SrPdIn4 [Cmcm], r2SCAN structure, axes a < c < b by LAK + Boltzmann transport with a constant relaxation time (remark: the same calculation in r2SCAN missed its lab check on Hall coefficients for a constant mean free path; a component's sign depends on the scattering that is assumed) → ordinary Hall coefficient R0 at 295 K in a weak field parallel to a (negative for electron-like carriers) -0.444 ×10⁻¹⁰ m³/C, ordinary low-field Hall coefficient RH for B ∥ b at 295 K (negative for electrons) -0.157 ×10⁻¹⁰ m³/C, 295 K low-field ordinary Hall coefficient (B along c, electrons negative, holes positive) 1.25 ×10⁻¹⁰ m³/C, direction-averaged ordinary low-field Hall coefficient RH at 295 K (negative for electrons) 0.215 ×10⁻¹⁰ m³/C